Calculated properties

Q: What does DFT-PBE give for ordered Ge<sub>0.1875</sub>Si<sub>0.8125</sub> (space group Pm)?
A: The a is 6.766 Å, the b-axis lattice constant is 3.909 Å, the length of lattice vector c is 12.95 Å, the density is 2.870 g/cm³, the average nearest-neighbor distance ⟨d<sub>NN</sub>⟩ is 2.378 Å and the lattice angle β of the conventional cell is 100.0 degrees.

Q: What does DFT-PBEsol give for ordered In<sub>0.5</sub>Ga<sub>1.5</sub>O<sub>3</sub> (space group R-3)?
A: The a is 5.133 Å, the length of lattice vector c is 27.51 Å, the density is 6.666 g/cm³ and the average nearest-neighbor distance ⟨d<sub>NN</sub>⟩ is 1.960 Å.

Task: estimate the DFT-PBEsol result for a two-dimensional crystal of MoSeTe.
Answer: a 3.383 Å, average nearest-neighbor distance ⟨d<sub>NN</sub>⟩ 2.587 Å, out-of-plane distance between the outermost atoms 3.477 Å, min. Se–1NN distance 2.529 Å and longest Se–neighbour distance in the first coordination sphere 2.529 Å

Q: What does rVV10 give for Ge<sub>2</sub>C<sub>3</sub> (space group R-3m) (at 3 GPa)?
A: The a is 2.885 Å, the length of lattice vector c is 46.86 Å, the density is 5.349 g/cm³, the average nearest-neighbor distance ⟨d<sub>NN</sub>⟩ is 1.784 Å, the min. Ge–1NN distance is 1.923 Å and the longest Ge–neighbour distance in the first coordination sphere is 2.537 Å.

Task: estimate the DFT-PBE result for MgZn6O7 (space group Imm2) (+1% biaxial strain in the (001) plane).
Answer: a 3.308 Å, b-axis lattice constant 23.12 Å, length of lattice vector c 4.544 Å, density 5.049 g/cm³, average nearest-neighbor distance ⟨d<sub>NN</sub>⟩ 2.001 Å and min. Mg–1NN distance 1.984 Å

Task: estimate the DFT-PBE result for ordered Hf<sub>0.4</sub>Zr<sub>0.6</sub>C (space group R-3m) (+1% biaxial strain in the (10-10) plane).
Answer: a 3.309 Å, length of lattice vector c 40.98 Å, density 8.790 g/cm³, average nearest-neighbor distance ⟨d<sub>NN</sub>⟩ 2.340 Å, min. Hf–1NN distance 2.330 Å and longest Hf–neighbour distance in the first coordination sphere 2.350 Å

Q: What does DFT-PBEsol give for Cs<sub>2</sub>AuInBr<sub>6</sub> (space group Fm-3m) (at 1.5 GPa)?
A: The a is 10.78 Å, the density is 5.607 g/cm³, the average nearest-neighbor distance ⟨d<sub>NN</sub>⟩ is 2.913 Å and the ⟨d<sub>NN</sub>⟩ (Au site, 6-fold coordination) is 2.703 Å.

Q: What does rev-vdW-DF2 give for NiSnBr6 (space group R3)?
A: The a is 6.513 Å, the length of lattice vector c is 18.47 Å, the density is 4.823 g/cm³ and the average nearest-neighbor distance ⟨d<sub>NN</sub>⟩ is 2.555 Å.

Q: What does DFT-r2SCAN give for potassium trifluorocobaltate(II) (space group P4/mmm) (at 4.5 GPa) (remark: doubtful: the run may have ended in a false, metastable or unconverged electronic or spin state)?
A: The a is 3.959 Å and the length of lattice vector c is 3.997 Å.

Task: estimate the DFT-PBE result for YIn<sub>2</sub>AlN<sub>4</sub> (space group I4/mmm) (at 8 GPa).
Answer: a 4.650 Å, length of lattice vector c 8.865 Å, density 6.957 g/cm³, average nearest-neighbor distance ⟨d<sub>NN</sub>⟩ 2.141 Å, min. Y–1NN distance 2.325 Å and longest Y–neighbour distance in the first coordination sphere 2.452 Å

Task: estimate the DFT-PBE result for potassium aluminium tetrafluoride (space group I-4m2).
Answer: a 7.315 Å, density 2.343 g/cm³, average nearest-neighbor distance ⟨d<sub>NN</sub>⟩ 1.892 Å, min. F–1NN distance 1.705 Å and longest F–neighbour distance in the first coordination sphere 1.705 Å

Task: estimate the DFT-PBEsol result for RhCu3 (space group Cmme) (at 4 GPa).
Answer: a 2.649 Å, b-axis lattice constant 4.317 Å, length of lattice vector c 16.90 Å, density 10.09 g/cm³, average nearest-neighbor distance ⟨d<sub>NN</sub>⟩ 2.460 Å and min. Cu–1NN distance 2.434 Å